Computed values

Within HSE06 hybrid DFT, a (11-20)-oriented surface of AlScMgO4 [R3m] (top layer AlScMgO4, then AlScMgO4, from the bulk band edges) is found to have an electron affinity of 0.55 eV.
The (11-1) surface of LiCaMgSiN3 [C2/m] (ending in CaN over LiMg, from the bulk band edges) was studied in HSE06 hybrid DFT, where its electron affinity equals -0.61 eV.
The (10-1) surface of C5H10CuO6 [P21] (ending in H (out of H3O4) over H2O4 (out of H3O4) and H, from the bulk band edges) was studied in r2SCAN+rVV10, where its electron affinity equals 4.06 eV.
A (1 0 1)-oriented surface of calcium-ferrite-type CaCr2O4 (top layer O, then O and Cr, from the bulk band edges) was studied in HSE06 hybrid DFT, where its electron affinity equals 2.14 eV.
Within HSE06 hybrid DFT, a (1 1 -1)-oriented surface of Sn2Mg2AsP3 [C2] (top layer MgSnAsP, then MgSnP2, from the bulk band edges) is found to have an electron affinity of 3.75 eV.
A (1 0 0)-oriented surface of double perovskite MoMnBa2O6 (top layer O, then 2 Ba, from the bulk band edges) was studied in r2SCAN+U, where its electron affinity equals 1.59 eV.
Within r2SCAN+U, a (01-12)-oriented surface of ilmenite nickel titanate [R-3] (top layer O, then O and NiTi, from the bulk band edges) is found to have an electron affinity of 3.32 eV.
Within HSE06 hybrid DFT, a (0 0 1)-oriented surface of MnSrBaSe3 [Pnma] (top layer Mn, then Se, from the bulk band edges) is found to have an electron affinity of 2.81 eV.
Within r2SCAN+rVV10, a (2 0 1)-oriented surface of TeSe2 [C2] (top layer a half layer of Te, then Se, from the bulk band edges) is found to have an electron affinity of 4.32 eV.
A (1 0 1)-oriented surface of CuLa3O2S3 [Pnma] (top layer S, then La and S, from the bulk band edges) was studied in r2SCAN meta-GGA, where its electron affinity equals 3.25 eV.
A (3 1 0)-oriented surface of pentafluorophenylsilver [Cmcm] (top layer F (out of C2F2), then F (out of C2F2), C, CF (out of C2F), F, C (out of C2F), F, C2F (out of C2F2), C, 2 Ag, C, C2F (out of C2F2) and C, from the bulk band edges) was studied in HSE06 hybrid DFT, where its electron affinity equals 3.18 eV.
Within HSE06 hybrid DFT, a (2 1 0)-oriented surface of Al3InSb4 [P-43m] (top layer Sb, then InAl, from the bulk band edges) is found to have an electron affinity of 3.19 eV.
A (0 1 0)-oriented surface of YPSe3S [P-1] (top layer Se, then Se and PSe, from the bulk band edges) was studied in r2SCAN+rVV10, where its electron affinity equals 4.64 eV.
A (1 0 -1)-oriented surface of Pb2HF10P [P-1] (top layer 2 F, then F, from the bulk band edges) was studied in HSE06 hybrid DFT, where its electron affinity equals 2.00 eV.
Within r2SCAN meta-GGA, a (3 1 -1)-oriented surface of Sn2Hf3S8 [C2/m] (top layer S, then S and Hf, from the bulk band edges) is found to have an electron affinity of 4.72 eV.
Within HSE06 hybrid DFT, a (1 0 0)-oriented surface of ZnCaO2 [Pna21] (top layer CaO, then Zn, from the bulk band edges) is found to have an electron affinity of 1.49 eV.
A (4 0 -1)-oriented surface of Ge2SeS3 [Cm] (top layer S, then Se, from the bulk band edges) was studied in HSE06 hybrid DFT, where its electron affinity equals 4.12 eV.
A (0 0 1)-oriented surface of Ga3Ru [P42/mnm] (top layer Ga, then Ga, from the bulk band edges) was studied in HSE06 hybrid DFT, where its electron affinity equals 3.46 eV.
A (3 1 0)-oriented surface of PZT 25/75 [I4mm] (top layer a half layer of O, then Pb, from the bulk band edges) was studied in r2SCAN meta-GGA, where its electron affinity equals 3.06 eV.
A (0 0 1)-oriented surface of selenium monosulfide [P1] (top layer a half layer of Se, then S, S, Se and S, from the bulk band edges) was studied in r2SCAN+rVV10, where its electron affinity equals 3.72 eV.
A (01-12)-oriented surface of Ti3La4O12 [R-3] (top layer TiO, then O, from the bulk band edges) was studied in r2SCAN meta-GGA, where its electron affinity equals 2.28 eV.
Within r2SCAN+rVV10, the (010) surface of Rb2PdSe2 [Immm] (ending in Se over Rb2Pd, from the bulk band edges) is found to have an electron affinity of 3.85 eV.
Within r2SCAN meta-GGA, a (0 1 1)-oriented surface of W4Gd2O15 [P21/c] (top layer O, then 2 O, from the bulk band edges) is found to have an electron affinity of 3.76 eV.
Within HSE06 hybrid DFT, a (1 0 1)-oriented surface of NbPrNaKO5 [P4/nmm] (top layer Na, then 2 O, from the bulk band edges) (remark: 4f levels left out) is found to have an electron affinity of 0.36 eV.
A (1 1 0)-oriented surface of Ga2Ag2Te3Se [C2] (top layer Ag, then Te, from the bulk band edges) was studied in HSE06 hybrid DFT, where its electron affinity equals 4.17 eV.
Within r2SCAN+U, the (100) surface of CoAl4B2O10 [P21/c] (ending in half a plane of Co over O, from the bulk band edges) is found to have an electron affinity of 2.01 eV.
Within HSE06 hybrid DFT, a (0 1 0)-oriented surface of CrMnY2O6 [P21/c] (top layer 2 O, then Y, pattern: 1 of 2 that end so, from the bulk band edges) is found to have an electron affinity of 3.41 eV.
A (01-12)-oriented surface of V2TbK2RbO8 [P-3m1] (top layer O, then KO, from the bulk band edges) was studied in HSE06 hybrid DFT (remark: 4f levels left out), where its electron affinity equals 2.49 eV.
Within r2SCAN+U, a (0 1 0)-oriented surface of NbSn2MnO8 [Cmmm] (top layer 2 O, then MnSn2NbO4, from the bulk band edges) is found to have an electron affinity of 6.33 eV.
Within HSE06 hybrid DFT, a (0 1 0)-oriented surface of CuYCaS3 [Cmcm] (top layer Ca, then 2 S, from the bulk band edges) is found to have an electron affinity of 1.81 eV.
A (2 1 0)-oriented surface of Cd3MgS4 [P-43m] (top layer Cd (out of MgCd), then a half layer of S, a half layer of Cd and 2 S, from the bulk band edges) was studied in HSE06 hybrid DFT, where its electron affinity equals 3.77 eV.
A (0 0 1)-oriented surface of sodium bis(oxalato)borate [Cmcm] (top layer O, then O and C, from the bulk band edges) was studied in r2SCAN meta-GGA, where its electron affinity equals 4.06 eV.